Simulation summary

He migration by the interstitial mechanism in Ni3Si (space group Pm-3m) (under 1 bar of He, as if the solution stayed dilute and no compound formed) was studied in r2SCAN+rVV10 + harmonic transition-state theory on rescaled r2SCAN geometries and vibrations (remark: not checked against measurements), where its log10 P (permeability in atoms/m/s, T = 100 °C) equals -60.0, its log10 P (permeability in atoms/m/s, T = 400 °C) equals -25.7 and its log10 P (permeability in atoms/m/s, T = 800 °C) equals -9.7.

Within r2SCAN + harmonic transition-state theory, Br hopping between interstitial positions in NiSi (nickel silicide) (space group Pnma) (Br on the Si site with that atom kicked out in the ground state, along the fastest diffusion direction, [010], HBr and H2 at 1 bar each, assuming a dilute solution and no compound formation) (remark: not checked against measurements; the small cell strains the interstitial, raising its energy; the small cell strains the saddle, raising its energy; one saddle of the network is mostly a move of host atoms, with an assumed prefactor; reaching this path from the most stable site may cost more) is found to have a log10 P (permeability in atoms/m/s, T = 100 °C) of -91.6, a log10 P (permeability in atoms/m/s, T = 400 °C) of -43.4 and a log10 P (permeability in atoms/m/s, T = 800 °C) of -20.9.

Within r2SCAN+rVV10 + harmonic transition-state theory on rescaled r2SCAN geometries and vibrations, B hopping between interstitial positions in Ta2N (tantalum nitride) (space group P-31m) (B on the N site with that N atom displaced, fastest direction, in the (001) plane, 1 bar each of B2H6 and H2, dilute limit, no compound formation) (remark: not checked against measurements; the lowest interstitial has a host atom off its site, which may take a high barrier to reach; in the undisturbed crystal it would dissolve less, bind to vacancies more strongly and perhaps move faster; reaching this path from the most stable site may cost more; beyond the dilute limit, so only a formal value) is found to have a log10 P (permeability in atoms/m/s, T = 100 °C) of -12.7, a log10 P (permeability in atoms/m/s, T = 400 °C) of 5.1 and a log10 P (permeability in atoms/m/s, T = 800 °C) of 13.5.